{"formula": "hexagonal aluminum nitride", "sg": "#186", "case": "O on N's site at the threading screw (c-type) dislocation, b = [0001], line direction [0001], lowest-energy core found, one defect every 10.0 Å along the line", "xc": "r2SCAN", "dNN(O) at the dislocation core, q = +1 [Å]": 1.73, "q_Löwdin(O) at the dislocation core, defect charge q = +1 [e]": -0.82, "separation between the most favourable binding site and the centre of the dislocation core in charge state +1 [Å]": 0.9, "ΔV/V (Voronoi) of its most favorable site in the clean core (q = +1) [%]": 4.0}
{"formula": "GaAs", "sg": "F-43m", "case": "O on As's site at the Ga core of the Lomer edge dislocation, Burgers vector 1/2⟨110⟩, line along ⟨110⟩, glide plane (001), core structure: 5/7 ring, one defect per 16.0 Å of line", "xc": "r2SCAN", "remark": "the crystal between the cell's cores is strongly sheared", "distance between oxygen and its closest atom in the bulk, charge +1 [Å]": 2.01, "net charge on the oxygen atom from Löwdin population analysis, for the bulk defect with total charge +1 [e]": -0.67}